Compound  Symmetry  Case  Functional  Result  expt.
NaCaN  P4/mmm  -  r2SCAN  ρ 2.18 g/cm^3; crystal binding energy relative to isolated atoms 2.96 eV atom⁻¹; Fermi-level density of states 0.368 per eV per atom  -
TlCrO3  R3c  -  r2SCAN  ρ 9.05 g/cm^3; signed distance to the hull of all other phases (positive above) 151 meV atom⁻¹; crystal binding energy relative to isolated atoms 4.40 eV atom⁻¹  -
Pb3WO6  P1  -  r2SCAN  ρ 9.19 g/cm^3; crystal binding energy relative to isolated atoms 5.07 eV atom⁻¹  -
Na5BiUO8  Pmmm  -  r2SCAN  ρ 5.29 g/cm^3; signed distance to the hull of all other phases (positive above) 51 meV atom⁻¹; crystal binding energy relative to isolated atoms 4.47 eV atom⁻¹  -
Mg5S4F2  P-4m2  -  PBE  ρ 2.66 g/cm^3; crystal binding energy relative to isolated atoms 3.97 eV atom⁻¹  -
CuFeSiO4  I-4  -  r2SCAN+rVV10  ρ 4.17 g/cm^3; crystal binding energy relative to isolated atoms 5.50 eV atom⁻¹  -
LiScSn  P63/mmc  no spin  r2SCAN  ρ 4.69 g/cm^3; crystal binding energy relative to isolated atoms 3.60 eV atom⁻¹; Fermi-level density of states 0.28 per eV per atom  -
YVGe  I4/mmm  -  r2SCAN  ρ 6.03 g/cm^3; signed distance to the hull of all other phases (positive above) 115 meV atom⁻¹; crystal binding energy relative to isolated atoms 4.83 eV atom⁻¹; Fermi-level density of states 0.61 per eV per atom  -
Li10Zn7Pb3  C2  -  r2SCAN  ρ 5.83 g/cm^3; signed distance to the hull of all other phases (positive above) 16 meV atom⁻¹; crystal binding energy relative to isolated atoms 2.00 eV atom⁻¹; Fermi-level density of states 0.20 per eV per atom  -
K3TlV2O8  P-3m1  -  r2SCAN  ρ 4.10 g/cm^3; signed distance to the hull of all other phases (positive above) 11 meV atom⁻¹; crystal binding energy relative to isolated atoms 4.82 eV atom⁻¹  -
Sb2SeS  P3m1  -  r2SCAN+rVV10  ρ 5.47 g/cm^3; crystal binding energy relative to isolated atoms 3.05 eV atom⁻¹; Fermi-level density of states 0.02 per eV per atom  -
CoIn2  Fddd  -  r2SCAN  ρ 8.64 g/cm^3; signed distance to the hull of all other phases (positive above) 54 meV atom⁻¹; crystal binding energy relative to isolated atoms 3.13 eV atom⁻¹; Fermi-level density of states 0.50 per eV per atom  density = 8.68 g/cm³ (CuMg2 type)
Pa3TiSb5  P6_3/mcm  -  r2SCAN+rVV10  ρ 10.00 g/cm^3; signed distance to the hull of all other phases (positive above) -64 meV atom⁻¹; crystal binding energy relative to isolated atoms 5.08 eV atom⁻¹; Fermi-level density of states 0.51 per eV per atom  -
La4Pb2I  I-42d  -  PBE  ρ 7.61 g/cm^3; signed distance to the hull of all other phases (positive above) 43 meV atom⁻¹; crystal binding energy relative to isolated atoms 4.16 eV atom⁻¹; Fermi-level density of states 1.14 per eV per atom  -
ScTiCu3Al  R3m  -  r2SCAN  ρ 5.82 g/cm^3; signed distance to the hull of all other phases (positive above) 67 meV atom⁻¹; crystal binding energy relative to isolated atoms 4.27 eV atom⁻¹; Fermi-level density of states 0.73 per eV per atom  -
CsAuI2  I4/mcm  -  PBE  ρ 4.80 g/cm^3; signed distance to the hull of all other phases (positive above) -12 meV atom⁻¹; crystal binding energy relative to isolated atoms 2.46 eV atom⁻¹  -
TlTmTe2  P6_3/mmc  -  r2SCAN+rVV10  ρ 7.85 g/cm^3  TlTmTe2 (α-NaFeO2 type, R-3m): density = 7.58 g/cm³ (X-ray density)
GePN3  C2/c  -  r2SCAN+rVV10  ρ 5.26 g/cm^3; crystal binding energy relative to isolated atoms 4.72 eV atom⁻¹  -
Cs4Cr6S7  Amm2  -  r2SCAN+rVV10  ρ 3.94 g/cm^3; signed distance to the hull of all other phases (positive above) 32 meV atom⁻¹; crystal binding energy relative to isolated atoms 3.80 eV atom⁻¹  -
kalsilite (KAlSiO4)  P63  -  r2SCAN  ρ 2.61 g/cm^3; crystal binding energy relative to isolated atoms 5.95 eV atom⁻¹  density = 2.59 g/cm³ (kalsilite, hexagonal, 293 K)
LiCuFe2S4  I-4  -  r2SCAN  ρ 3.45 g/cm^3; crystal binding energy relative to isolated atoms 4.07 eV atom⁻¹  -
Rb3K3Ag2O2  R-3m  -  r2SCAN+rVV10  ρ 3.30 g/cm^3; signed distance to the hull of all other phases (positive above) 110 meV atom⁻¹; crystal binding energy relative to isolated atoms 2.33 eV atom⁻¹  -
CoMnF6  P4/mmm  -  r2SCAN+U  ρ 3.39 g/cm^3; signed distance to the hull of all other phases (positive above) 73 meV atom⁻¹; Fermi-level density of states 0.14 per eV per atom  -
LiCuMnS2  P2_1/m  -  r2SCAN  ρ 3.78 g/cm^3; signed distance to the hull of all other phases (positive above) 20 meV atom⁻¹; crystal binding energy relative to isolated atoms 3.87 eV atom⁻¹  -
YAgS2  P2_12_12_1  -  r2SCAN  ρ 4.87 g/cm^3; crystal binding energy relative to isolated atoms 4.78 eV atom⁻¹  -
ZrIr3B2  P6/mmm  -  r2SCAN  ρ 14.78 g/cm^3; signed distance to the hull of all other phases (positive above) 63 meV atom⁻¹; crystal binding energy relative to isolated atoms 7.22 eV atom⁻¹; Fermi-level density of states 0.35 per eV per atom  -
BaLaAlTiO6  F-43m  -  r2SCAN  ρ 6.28 g/cm^3; signed distance to the hull of all other phases (positive above) 54 meV atom⁻¹; crystal binding energy relative to isolated atoms 6.59 eV atom⁻¹  -
Ac2CoMoO6  P-1  -  r2SCAN+U  ρ 8.76 g/cm^3; signed distance to the hull of all other phases (positive above) 8 meV atom⁻¹  -
Cs2CuInBr6  Fm-3m  -  r2SCAN+rVV10  ρ 5.00 g/cm^3; signed distance to the hull of all other phases (positive above) 19 meV atom⁻¹; crystal binding energy relative to isolated atoms 3.06 eV atom⁻¹  -
La2ZnSi3  P6/mmm  -  PBE  ρ 5.41 g/cm^3; crystal binding energy relative to isolated atoms 4.57 eV atom⁻¹; Fermi-level density of states 0.30 per eV per atom  -
Pb2CoWO6 (lead cobalt tungstate)  C2/m  -  r2SCAN  ρ 9.87 g/cm^3; signed distance to the hull of all other phases (positive above) 48 meV atom⁻¹; crystal binding energy relative to isolated atoms 5.23 eV atom⁻¹  -
NbBeB  I4_1md  -  r2SCAN  ρ 6.21 g/cm^3; signed distance to the hull of all other phases (positive above) -75 meV atom⁻¹; crystal binding energy relative to isolated atoms 6.19 eV atom⁻¹; Fermi-level density of states 0.06 per eV per atom  -